First-principles data

RPBE//r2SCAN+rVV10 run on amorphous SiO2 bearing 1.4 free OH groups per nm², ligand transfer O* + PF5 → O-PF4* + F*, which hands F to a top Si atom (originally bonded to 4 O), 1.45 nm² cell (remark: not checked against measurements; one patch of a glass that a learned potential made; the site is in a strained three-membered ring; the surface is metastable, as it has a lower form) finished: activation barrier (from the adsorbed state) = 0.56 eV, transition-state energy (relative to the separated reactants) = 0.87 eV, overall barrier (largest rise from any state to a later one) = 0.87 eV